DFT results

Formula; Symmetry; System; Theory; Remark; Result
MgBiS2Br; C2/m; -; r2SCAN+D3(BJ)-ATM; -; "orientationally averaged electronic relative permittivity εr,∞ 6.339; static refractive index n(0) averaged over directions 2.518"
Al2CdSe3Te; P1, #1; -; DFT (r2SCAN); -; "orientationally averaged electronic relative permittivity εr,∞ 5.917; static refractive index n(0) averaged over directions 2.432"
NaK5O2Po; P4/mmm, #123; -; DFT-PBEsol; doubtful; "orientationally averaged electronic relative permittivity εr,∞ 4.011; static refractive index n(0) averaged over directions 2.003"
Cd2KRbCl4Br2; I4/mmm, #139; -; DFT-PBEsol; -; "orientationally averaged electronic relative permittivity εr,∞ 3.594; static refractive index n(0) averaged over directions 1.896"
RbBiO2; C2/c; -; DFT-PBEsol; -; "orientationally averaged electronic relative permittivity εr,∞ 4.090; static refractive index n(0) averaged over directions 2.022"
BiGaO3; Pmc21; -; DFT-PBEsol; -; "orientationally averaged electronic relative permittivity εr,∞ 5.775; Tr(κL)/3 at 300 K 3.693 W/(m·K); orientation-averaged phonon thermal conductivity at 300 K for isotopically pure material 3.695 W/(m·K); static refractive index n(0) averaged over directions 2.403"
spinel In2CdO4; -; -2% biaxial strain parallel to (110); DFT-PBEsol; doubtful; "orientationally averaged electronic relative permittivity εr,∞ 5.002; static refractive index n(0) averaged over directions 2.236"
Al2Ga2PAs3; Fmm2, #42; +1.5% biaxial strain parallel to (001); DFT-PBEsol; doubtful; "orientationally averaged electronic relative permittivity εr,∞ 11.12; static refractive index n(0) averaged over directions 3.334"
CuMgAgSe2; P2/c, #13; -; DFT (r2SCAN); -; "orientationally averaged electronic relative permittivity εr,∞ 6.682; static refractive index n(0) averaged over directions 2.585"
Bi2ScYO8; P2, #3; -; DFT-PBEsol; doubtful; "orientationally averaged electronic relative permittivity εr,∞ 6.143; static refractive index n(0) averaged over directions 2.478"
GaCa2SbO6; I4/m, #87; -; r2SCAN+D3(BJ); -; "orientationally averaged electronic relative permittivity εr,∞ 3.872; static refractive index n(0) averaged over directions 1.968; Δn (ne − no) 0.021"
PtSrO3; P6322, #182; -; DFT-PBEsol; -; "orientationally averaged electronic relative permittivity εr,∞ 4.619; static refractive index n(0) averaged over directions 2.149; Δn (ne − no) 0.593"
CsTlIn2I4; P2/m; -1% uniaxial strain along [010]; DFT (r2SCAN); -; "orientationally averaged electronic relative permittivity εr,∞ 4.732; static refractive index n(0) averaged over directions 2.175"
Na3H2F; Immm; -; AK13; -; "orientationally averaged electronic relative permittivity εr,∞ 1.932; static refractive index n(0) averaged over directions 1.390"
NaLi2TaSSe3; Cm; -; DFT-PBEsol; -; "orientationally averaged electronic relative permittivity εr,∞ 3.025; static refractive index n(0) averaged over directions 1.739"
α-V2Zn2O7; -; -; r2SCAN+D3(BJ); -; "orientationally averaged electronic relative permittivity εr,∞ 4.148; static refractive index n(0) averaged over directions 2.037"